First-principles data

trigonal Li₂BaMg(PO₄)₂ (space group P3̄), holes; r²SCAN+SOC; Seebeck coefficient at 900 K (doping 1e+18 per cm³) 867 μV/K; Seebeck coefficient at 900 K (doping 1e+19 per cm³) 668 μV/K; Seebeck coefficient at 900 K (doping 1e+20 per cm³) 470 μV/K; Seebeck coefficient at 900 K (doping 1e+21 per cm³) 271 μV/K
tetragonal SrZnCl₄ (space group I4₁/a), n-type carriers; r²SCAN+SOC; Seebeck coefficient at 900 K (doping 1e+18 per cm³) -642 μV/K; Seebeck coefficient at 900 K (doping 1e+19 per cm³) -446 μV/K; Seebeck coefficient at 900 K (doping 1e+20 per cm³) -267 μV/K; Seebeck coefficient at 900 K (doping 1e+21 per cm³) -115 μV/K
tetragonal Al₂SeS₂ (space group I4₁md), holes; r²SCAN+SOC; Seebeck coefficient at 900 K (doping 1e+18 per cm³) 807 μV/K; Seebeck coefficient at 900 K (doping 1e+19 per cm³) 608 μV/K; Seebeck coefficient at 900 K (doping 1e+20 per cm³) 410 μV/K; Seebeck coefficient at 900 K (doping 1e+21 per cm³) 213 μV/K
tetragonal AgHg₂AlSe₄ (space group I4̄2m), n-type carriers; r²SCAN+SOC (remark: The undoped crystal's own electrons and holes change the coefficient by 10 μV/K or more up to 10¹⁸ per cm³ at 600 K and up to 10¹⁸ at 900 K, and the second set's often at heavier doping and lower temperature too. Those values hang on the gap, and on giving electrons and holes the same relaxation time. r2SCAN usually makes a gap too narrow. HSE06 gives these bands a gap of 0.93 eV); Seebeck coefficient at 900 K (doping 1e+18 per cm³) -179 μV/K; Seebeck coefficient at 900 K (doping 1e+19 per cm³) -144 μV/K
beta-anhydrous magnesium sulfate, n-type carriers; r²SCAN+SOC; Seebeck coefficient at 900 K (doping 1e+18 per cm³) -550 μV/K; Seebeck coefficient at 900 K (doping 1e+19 per cm³) -353 μV/K; Seebeck coefficient at 900 K (doping 1e+20 per cm³) -169 μV/K
antiperovskite Dy₃AlC, n-type carriers; r²SCAN+SOC (remark: The undoped crystal's own electrons and holes change the coefficient by 10 μV/K or more up to 10²⁰ per cm³ at 300 K, up to 10²⁰ at 600 K and up to 10²¹ at 900 K, and the second set's often at heavier doping and lower temperature too. Those values hang on the overlap, and on giving electrons and holes the same relaxation time. r2SCAN can close a real gap. In the DFT code and without spin-orbit coupling, HSE06 gives these bands no gap); Seebeck coefficient at 900 K (doping 1e+18 per cm³) -18 μV/K; Seebeck coefficient at 900 K (doping 1e+19 per cm³) -19 μV/K; Seebeck coefficient at 900 K (doping 1e+20 per cm³) -32 μV/K; Seebeck coefficient at 900 K (doping 1e+21 per cm³) -86 μV/K
tetragonal barium yttrium tantalate, n-type carriers; r²SCAN+SOC; Seebeck coefficient at 900 K (doping 1e+18 per cm³) -745 μV/K; Seebeck coefficient at 900 K (doping 1e+19 per cm³) -547 μV/K; Seebeck coefficient at 900 K (doping 1e+20 per cm³) -351 μV/K; Seebeck coefficient at 900 K (doping 1e+21 per cm³) -166 μV/K
orthorhombic BaIrIn₄ (space group Pmma), holes; r²SCAN+SOC (remark: The undoped crystal's own electrons and holes change the coefficient by 10 μV/K or more up to 10²⁰ per cm³ at 300 K, up to 10²¹ at 600 K and up to 10²¹ at 900 K, and the second set's often at heavier doping and lower temperature too. Those values hang on the overlap, and on giving electrons and holes the same relaxation time. HSE06 gives these bands no gap); Seebeck coefficient at 900 K (doping 1e+18 per cm³) 16 μV/K; Seebeck coefficient at 900 K (doping 1e+19 per cm³) 16 μV/K; Seebeck coefficient at 900 K (doping 1e+20 per cm³) 16 μV/K; Seebeck coefficient at 900 K (doping 1e+21 per cm³) 12 μV/K
triclinic calcium arsenate fluoride apatite, holes; r²SCAN+SOC (remark: The holes are so heavy that they may hop rather than move in bands, which the calculation assumes); Seebeck coefficient at 900 K (doping 1e+18 per cm³) 869 μV/K; Seebeck coefficient at 900 K (doping 1e+19 per cm³) 670 μV/K; Seebeck coefficient at 900 K (doping 1e+20 per cm³) 472 μV/K; Seebeck coefficient at 900 K (doping 1e+21 per cm³) 273 μV/K
rock-salt silver monobromide (space group Fm3̄m), holes; r²SCAN+SOC (remark: The undoped crystal's own electrons and holes change the coefficient by 10 μV/K or more up to 10¹⁸ per cm³ at 900 K, and the second set's often at heavier doping and lower temperature too. Those values hang on the gap, and on giving electrons and holes the same relaxation time. r2SCAN usually makes a gap too narrow. HSE06 gives these bands a gap of 1.92 eV); Seebeck coefficient at 900 K (doping 1e+18 per cm³) 820 μV/K; Seebeck coefficient at 900 K (doping 1e+19 per cm³) 633 μV/K; Seebeck coefficient at 900 K (doping 1e+20 per cm³) 436 μV/K; Seebeck coefficient at 900 K (doping 1e+21 per cm³) 242 μV/K
monoclinic copper germanium sulphide, holes; HSE06+SOC; Seebeck coefficient at 900 K (doping 1e+18 per cm³) 710 μV/K; Seebeck coefficient at 900 K (doping 1e+19 per cm³) 517 μV/K; Seebeck coefficient at 900 K (doping 1e+20 per cm³) 323 μV/K; Seebeck coefficient at 900 K (doping 1e+21 per cm³) 148 μV/K
rhombohedral SrBiO₃ (space group R3), n-type carriers; HSE06+SOC; Seebeck coefficient at 900 K (doping 1e+18 per cm³) -797 μV/K; Seebeck coefficient at 900 K (doping 1e+19 per cm³) -599 μV/K; Seebeck coefficient at 900 K (doping 1e+20 per cm³) -400 μV/K; Seebeck coefficient at 900 K (doping 1e+21 per cm³) -197 μV/K
In4B6O15 (space group R3), holes; r²SCAN+SOC; Seebeck coefficient at 900 K (doping 1e+18 per cm³) 757 μV/K; Seebeck coefficient at 900 K (doping 1e+19 per cm³) 559 μV/K; Seebeck coefficient at 900 K (doping 1e+20 per cm³) 360 μV/K; Seebeck coefficient at 900 K (doping 1e+21 per cm³) 156 μV/K
SrCa3Hf4O12 (space group Pm), electrons; HSE06+SOC; Seebeck coefficient at 900 K (doping 1e+18 per cm³) -680 μV/K; Seebeck coefficient at 900 K (doping 1e+19 per cm³) -483 μV/K; Seebeck coefficient at 900 K (doping 1e+20 per cm³) -293 μV/K; Seebeck coefficient at 900 K (doping 1e+21 per cm³) -140 μV/K
rhombohedral silver bismuth diselenide (space group R3̄m), holes; HSE06+SOC; Seebeck coefficient at 900 K (doping 1e+18 per cm³) 144 μV/K; Seebeck coefficient at 900 K (doping 1e+19 per cm³) 281 μV/K; Seebeck coefficient at 900 K (doping 1e+20 per cm³) 323 μV/K; Seebeck coefficient at 900 K (doping 1e+21 per cm³) 146 μV/K
cubic K₄CaU₃O₁₂ (space group Im3̄m), holes; r²SCAN+SOC; Seebeck coefficient at 900 K (doping 1e+18 per cm³) 749 μV/K; Seebeck coefficient at 900 K (doping 1e+19 per cm³) 551 μV/K; Seebeck coefficient at 900 K (doping 1e+20 per cm³) 353 μV/K; Seebeck coefficient at 900 K (doping 1e+21 per cm³) 159 μV/K
tetragonal ordered Sr₀.₇₅Ca₀.₂₅Se (space group P4/mmm), n-type carriers; HSE06+SOC; Seebeck coefficient at 900 K (doping 1e+18 per cm³) -628 μV/K; Seebeck coefficient at 900 K (doping 1e+19 per cm³) -431 μV/K; Seebeck coefficient at 900 K (doping 1e+20 per cm³) -238 μV/K; Seebeck coefficient at 900 K (doping 1e+21 per cm³) -79 μV/K
orthorhombic MgBeTe₂ (space group Pmn2₁), n-type carriers; r²SCAN+SOC; Seebeck coefficient at 900 K (doping 1e+18 per cm³) -584 μV/K; Seebeck coefficient at 900 K (doping 1e+19 per cm³) -389 μV/K; Seebeck coefficient at 900 K (doping 1e+20 per cm³) -213 μV/K; Seebeck coefficient at 900 K (doping 1e+21 per cm³) -85 μV/K
FeB-type hafnium monosilicide, n-type carriers; r²SCAN+SOC (remark: The undoped crystal's own electrons and holes change the coefficient by 10 μV/K or more up to 10²¹ per cm³ at 300 K, up to 10²¹ at 600 K and up to 10²¹ at 900 K, and the second set's often at heavier doping and lower temperature too. Those values hang on the overlap, and on giving electrons and holes the same relaxation time. HSE06 gives these bands no gap); Seebeck coefficient at 900 K (doping 1e+18 per cm³) -30 μV/K; Seebeck coefficient at 900 K (doping 1e+19 per cm³) -30 μV/K; Seebeck coefficient at 900 K (doping 1e+20 per cm³) -32 μV/K; Seebeck coefficient at 900 K (doping 1e+21 per cm³) -44 μV/K
BaSi(AsO4)2 (space group C2/m), holes; r²SCAN+SOC; Seebeck coefficient at 900 K (doping 1e+18 per cm³) 794 μV/K; Seebeck coefficient at 900 K (doping 1e+19 per cm³) 596 μV/K; Seebeck coefficient at 900 K (doping 1e+20 per cm³) 397 μV/K; Seebeck coefficient at 900 K (doping 1e+21 per cm³) 198 μV/K
orthorhombic LaMg₂TaN₄ (space group Pmn2₁), n-type carriers; r²SCAN+SOC; Seebeck coefficient at 900 K (doping 1e+18 per cm³) -568 μV/K; Seebeck coefficient at 900 K (doping 1e+19 per cm³) -371 μV/K; Seebeck coefficient at 900 K (doping 1e+20 per cm³) -186 μV/K; Seebeck coefficient at 900 K (doping 1e+21 per cm³) -82 μV/K
orthorhombic Ba₂ZnHfS₅ (space group Cmc2₁), n-type carriers; HSE06+SOC; Seebeck coefficient at 900 K (doping 1e+18 per cm³) -597 μV/K; Seebeck coefficient at 900 K (doping 1e+19 per cm³) -399 μV/K; Seebeck coefficient at 900 K (doping 1e+20 per cm³) -206 μV/K; Seebeck coefficient at 900 K (doping 1e+21 per cm³) -48 μV/K
orthorhombic magnesium silicon diphosphide (MgSiP₂) (space group Pna2₁), n-type carriers; HSE06+SOC; Seebeck coefficient at 900 K (doping 1e+18 per cm³) -733 μV/K; Seebeck coefficient at 900 K (doping 1e+19 per cm³) -535 μV/K; Seebeck coefficient at 900 K (doping 1e+20 per cm³) -338 μV/K; Seebeck coefficient at 900 K (doping 1e+21 per cm³) -146 μV/K
MgAu2F8 (space group P21/c), holes; HSE06+SOC (remark: The holes are so heavy that they may hop rather than move in bands, which the calculation assumes); Seebeck coefficient at 900 K (doping 1e+18 per cm³) 864 μV/K; Seebeck coefficient at 900 K (doping 1e+19 per cm³) 665 μV/K; Seebeck coefficient at 900 K (doping 1e+20 per cm³) 467 μV/K; Seebeck coefficient at 900 K (doping 1e+21 per cm³) 267 μV/K
cubic Mg₆GeO₈ (space group Fm3̄m), holes; r²SCAN+SOC; Seebeck coefficient at 900 K (doping 1e+18 per cm³) 895 μV/K; Seebeck coefficient at 900 K (doping 1e+19 per cm³) 697 μV/K; Seebeck coefficient at 900 K (doping 1e+20 per cm³) 499 μV/K; Seebeck coefficient at 900 K (doping 1e+21 per cm³) 301 μV/K
tetragonal gallium sesquiselenide (Ga₂Se₃) (space group I4₁md), n-type carriers; r²SCAN+SOC; Seebeck coefficient at 900 K (doping 1e+18 per cm³) -679 μV/K; Seebeck coefficient at 900 K (doping 1e+19 per cm³) -481 μV/K; Seebeck coefficient at 900 K (doping 1e+20 per cm³) -287 μV/K; Seebeck coefficient at 900 K (doping 1e+21 per cm³) -117 μV/K
tetragonal AgAlSnSe₄ (space group I4̄), holes; HSE06+SOC; Seebeck coefficient at 900 K (doping 1e+18 per cm³) 746 μV/K; Seebeck coefficient at 900 K (doping 1e+19 per cm³) 548 μV/K; Seebeck coefficient at 900 K (doping 1e+20 per cm³) 356 μV/K; Seebeck coefficient at 900 K (doping 1e+21 per cm³) 186 μV/K
tetragonal strontium hafnium oxide (SrHfO₃) (space group P4/mbm), n-type carriers; r²SCAN+SOC; Seebeck coefficient at 900 K (doping 1e+18 per cm³) -620 μV/K; Seebeck coefficient at 900 K (doping 1e+19 per cm³) -423 μV/K; Seebeck coefficient at 900 K (doping 1e+20 per cm³) -238 μV/K; Seebeck coefficient at 900 K (doping 1e+21 per cm³) -95 μV/K
YIrGe2 (space group Immm), electrons; HSE06+SOC; Seebeck coefficient at 900 K (doping 1e+18 per cm³) -12 μV/K; Seebeck coefficient at 900 K (doping 1e+19 per cm³) -12 μV/K; Seebeck coefficient at 900 K (doping 1e+20 per cm³) -12 μV/K; Seebeck coefficient at 900 K (doping 1e+21 per cm³) -10 μV/K
high carnegieite (NaAlSiO₄), holes; r²SCAN+SOC (remark: The holes are so heavy that they may hop rather than move in bands, which the calculation assumes); Seebeck coefficient at 900 K (doping 1e+18 per cm³) 887 μV/K; Seebeck coefficient at 900 K (doping 1e+19 per cm³) 688 μV/K; Seebeck coefficient at 900 K (doping 1e+20 per cm³) 490 μV/K; Seebeck coefficient at 900 K (doping 1e+21 per cm³) 290 μV/K
Sr3SeS2 (space group P-3m1), electrons; HSE06+SOC; Seebeck coefficient at 900 K (doping 1e+18 per cm³) -635 μV/K; Seebeck coefficient at 900 K (doping 1e+19 per cm³) -437 μV/K; Seebeck coefficient at 900 K (doping 1e+20 per cm³) -244 μV/K; Seebeck coefficient at 900 K (doping 1e+21 per cm³) -85 μV/K
GaAsO4 (space group C2221), electrons; HSE06+SOC; Seebeck coefficient at 900 K (doping 1e+18 per cm³) -537 μV/K; Seebeck coefficient at 900 K (doping 1e+19 per cm³) -340 μV/K; Seebeck coefficient at 900 K (doping 1e+20 per cm³) -158 μV/K